Computed values

GFN1-xTB (tight binding) run on tetragonal B2NP (P-4m2), -1% (001) biaxial strain finished: strain energy = 2.723 meV per atom, half-trace of the in-plane stress tensor (compression negative) = -5.008 GPa
DFT (r2SCAN) run on monoclinic ordered Cs0.5Rb0.5AuTeSe2 (C2), ε_[100] = -0.5%, uniaxial finished: strain energy = 0.064 meV per atom, uniaxial stress σ (positive in tension) = -0.118 GPa
WC run on tetragonal BeZnTe2 (P-4m2), uniaxial ε_[001] = +1.5%, ε_⊥ = 0 finished: strain energy = 1.204 meV per atom, uniaxial stress σ (positive in tension) = 1.260 GPa
PET-MAD-S 1.6 (machine-learned potential) run on monoclinic ordered Sn2.5Ge0.5Si2C (Cm), -1% (001) biaxial strain finished: strain energy = 2.286 meV per atom, half-trace of the in-plane stress tensor (compression negative) = -1.663 GPa
DFT-PBEsol run on orthorhombic Sc2AlN3 (Immm), ε_[001] = -1%, uniaxial finished: strain energy = 1.456 meV per atom, uniaxial stress σ (positive in tension) = -4.359 GPa
DFT (r2SCAN) run on ZrMo2O8 (Pmn21), -0.8% biaxial strain in the (001) plane finished: strain energy = 0.839 meV per atom, half-trace of the in-plane stress tensor (compression negative) = -0.936 GPa
vdW-DF3-opt1 run on wurtzite InN (P63mc), +1.5% shear strain between [1-100] and [0001] finished: strain energy = 0.500 meV per atom, tangential stress = 0.689 GPa
SevenNet-l3i5+D3(BJ) (machine-learned potential) run on LiRuF6 (P312), +2.4% biaxial strain in the (0001) plane finished: strain energy = 2.358 meV per atom, half-trace of the in-plane stress tensor (compression negative) = 1.235 GPa
GAM run on trigonal ordered In0.75Al0.25As0.5Sb0.5 (P3m1), uniaxial ε_[0001] = +2%, ε_⊥ = 0 finished: strain energy = 3.185 meV per atom, uniaxial stress σ (positive in tension) = 1.579 GPa
GFN1-xTB (tight binding) run on tetragonal SnGeSi4 (I-4m2), (001) biaxial strain, ε_∥ = -2.25%, ε_⊥ = 0 finished: strain energy = 14.00 meV per atom, half-trace of the in-plane stress tensor (compression negative) = -4.434 GPa
GFN1-xTB (tight binding) run on 4H-carborundum, +1.5% (10-10) biaxial strain finished: strain energy = 7.036 meV per atom, half-trace of the in-plane stress tensor (compression negative) = 6.553 GPa
r²SCAN+rVV10 run on tetragonal ordered Sn0.5Ge0.5O (P4mm), -4.5% (001) biaxial strain finished: strain energy = 48.75 meV per atom, half-trace of the in-plane stress tensor (compression negative) = -12.12 GPa
r²SCAN+D3(BJ) run on monoclinic ordered BiSbS0.5Se0.5Te2 (Cm), ε_[001] = -2%, uniaxial finished: strain energy = 2.210 meV per atom, uniaxial stress σ (positive in tension) = -1.129 GPa
PET-MAD-S 1.6 (machine-learned potential) run on CdZnSi2As4 (I-4), +1% biaxial strain in the (100) plane finished: strain energy = 1.400 meV per atom, half-trace of the in-plane stress tensor (compression negative) = 0.971 GPa
DFT (r2SCAN) run on MgCd3SeTe3 (P3m1), -1.5% uniaxial strain along [11-20] finished: strain energy = 0.925 meV per atom, uniaxial stress σ (positive in tension) = -0.599 GPa
AM05 run on pyrite-type zinc dioxide, -3% (001) biaxial strain finished: strain energy = 15.88 meV per atom, half-trace of the in-plane stress tensor (compression negative) = -9.272 GPa
N12 run on monoclinic ordered Ta0.25Nb0.75As0.5P0.5 (Cm), -3.6% (001) biaxial strain finished: strain energy = 47.05 meV per atom, half-trace of the in-plane stress tensor (compression negative) = -13.25 GPa
PET-OMAD-S (machine-learned potential) run on BeTe (F-43m), +3.38% shear strain between [110] and [001] finished: strain energy = 3.777 meV per atom, tangential stress = 1.635 GPa
PBEsol+D3 run on rhombohedral ZnIn2SnO6 (R3), uniaxial ε_[0001] = +2.4%, ε_⊥ = 0 finished: strain energy = 4.736 meV per atom, uniaxial stress σ (positive in tension) = 4.688 GPa
SevenNet-l3i5 (machine-learned potential) run on Sr2HfPtO6 (C2/m), -1.5% biaxial strain in the (001) plane finished: strain energy = 4.286 meV per atom, half-trace of the in-plane stress tensor (compression negative) = -3.466 GPa
DFT-PBEsol run on orthorhombic Al3NPAs (Imm2), (001) biaxial strain, ε_∥ = -3%, ε_⊥ = 0 finished: strain energy = 25.33 meV per atom, half-trace of the in-plane stress tensor (compression negative) = -8.440 GPa
DFT (r2SCAN) run on tetragonal ordered Sr0.75Ca0.25Br2 (I4/mmm), ε_[001] = -1.5%, uniaxial finished: strain energy = 1.490 meV per atom, uniaxial stress σ (positive in tension) = -0.976 GPa
hybrid DFT (HSE06) run on triclinic Cd2SnPbGe2P2As2 (P1), +1.6% (100) biaxial strain finished: strain energy = 3.714 meV per atom, half-trace of the in-plane stress tensor (compression negative) = 1.449 GPa
DFT (r2SCAN) run on monoclinic Ag2P2O7 (C2/m), [001], [010] shear strain component = +1.12% finished: strain energy = 0.212 meV per atom, tangential stress = 0.471 GPa